Computed values

crystal; symmetry; case; functional; remark; result
Y3Rh2AuIn3; P-62m; Cd substituting for In, 5.56% Cd; DFT (PBEsol); -; density of states within about 0.4 eV of the Fermi level 0.630 states/eV per atom
Ba2CaSr6; C2/m; (100) surface, 6.2 Å thick film; DFT (PBEsol); -; surface energy 0.5 J/m2
BaO8P2Si; C2/m; sulfur on the oxygen site (S_O) (4-fold site), 1 out of 24; DFT (PBEsol); -; substitution energy 3.4 eV
rutile VO2; P42/mnm; (101) surface, 4.8 Å film; DFT (PBEsol); -; surface energy 0.9 J/m2
Al6Cu2NiPt; P3m1; neutral copper vacancy defect (Vac_Cu) (next to 8 Al and 3 Pt), 30-atom simulation cell; DFT (LDA); -; density of states within about 0.4 eV of the Fermi level 0.217 states/eV per atom
Sr2AuBiO6; C2/m; neutral Bi interstitial, 50-atom cell; hybrid DFT (HSE06); -; largest shift of a host atom 1.767 Å
LaSSeY; R3m; -; DFT (r2SCAN); -; "lattice constant a 4.082 Å; lattice constant c 20.54 Å"
InAl2NAs2; -; (11-20) film, about 8 Å thick (on the ordered crystal's own axes); DFT (PBEsol); -; electron affinity 4.4 eV
IrPd2Sn4; -; (10-11) slab, film thickness ~11 Å, plane indexed on the ordered lattice, Ga replacing the outermost Sn atoms; v2-sregTM; -; work function 4.4 eV
Mg6CuZn; I4/mmm; -; DFT (PBEsol); -; lowest optical phonon at the zone centre (negative if imaginary) 58.47 cm⁻¹
F5InZn; C2/c; oxygen on the fluorine site (O_F) (site 1 of 3), 1 out of 20; r2SCAN+D3(BJ)-ATM; -; computed gap between filled and empty levels 1.260 eV
Zr3TiO8; P-43m; Hf substituting for Ti, 1 in 4; hybrid DFT (HSE06); -; "computed widest gap near the Fermi level 5.264 eV; computed gap between filled and empty levels 5.264 eV"
MnNi2; I4_1/amd; (001) surface, 21.5 Å thick film; DFT (PBEsol); -; "mean distance to the nearest neighbour 2.454 Å; distance between the film's outermost nuclei 19.75 Å; shortest distance between two atoms 2.421 Å"
Cr2NRh; R3m; (11-20) surface, 8.0 Å thick film; hybrid DFT (HSE06); -; computed band gap 0.0 eV
O8Sb2SrZr; Cmmm; -; DFT (PBEsol); -; volume 13 Å³/atom
Y2NiGe6; Amm2; (010) surface, 7.9 Å film; optPBE-vdW; doubtful: it includes the strain energy of another functional's geometry; surface energy 1.0 J/m2